When Se_S in UPd2S4 (No. 15) (1/16 substitution) is calculated with BEEF-vdW, the calculated E_LUMO − E_HOMO is 0.203 eV.